{"compound": "interface between PtSn2 and O-terminated diamond(111)", "method": "r²SCAN with HSE06 band edges", "remark": "this method failed its lab check", "Schottky barrier height for electrons [eV]": 4.12, "Schottky barrier height for holes [eV]": 1.18}
{"compound": "TaN(100) (Fm-3m) on Si(100) (Fd-3m)", "method": "r²SCAN+rVV10 with HSE06 band edges", "remark": "this method failed a lab check: a barrier's change between two metals on one substrate", "Schottky barrier height for electrons [eV]": 0.69, "Schottky barrier height for holes [eV]": 0.42}